DFT results

Ba1 O8 Sn3 Sr1 (Cm); r²SCAN; mean nearest-neighbour (NN) distance of barium for a coordination number of 6: 2.657 angstrom; mean nearest-neighbour (NN) distance of strontium for a coordination number of 6: 2.580 angstrom
Ba2CaLaTe4 (P2/m); r²SCAN; mean nearest-neighbour (NN) distance of barium for a coordination number of 6: 3.478 angstrom
BaSrIr2Rh4In8 (P2/m); r²SCAN; mean nearest-neighbour (NN) distance of barium for a coordination number of 6: 3.467 angstrom; mean nearest-neighbour (NN) distance of strontium for a coordination number of 6: 3.432 angstrom
Ba2 S1 Se1 Sr1 Te1 (Pm); r²SCAN; mean nearest-neighbour (NN) distance of barium for a coordination number of 6: 3.312 angstrom; mean nearest-neighbour (NN) distance of strontium for a coordination number of 6: 3.279 angstrom
Ba1 Br3 Ca1 Cl4 Cs4 I1 (Amm2); HSE06; mean nearest-neighbour (NN) distance of barium for a coordination number of 6: 3.043 angstrom
Ba2 Ca1 Sr1 Te4 (P2/m); r²SCAN; mean nearest-neighbour (NN) distance of barium for a coordination number of 6: 3.493 angstrom